{"formula": "A-type La2O3", "case": "Y–O complex (Y_{La}–O_{i}), charge -1, spin 1/2, about Cs symmetry, nucleus: La with 7 O at 2.38 to 2.84 Å, 3.55 Å from the atom with the most spin, mean of 2 alike", "xc": "hybrid DFT (HSE06)", "remark": "this charge is never the stable one; the isotropic part lacks core polarization", "smallest-magnitude principal value of the ¹³⁹La hyperfine tensor [MHz]": -8.93, "middle eigenvalue of the ¹³⁹La hyperfine interaction tensor (ordered by absolute value) [MHz]": -12.0, "lanthanum-139 principal hyperfine constant A_zz (largest in magnitude) [MHz]": -13.3}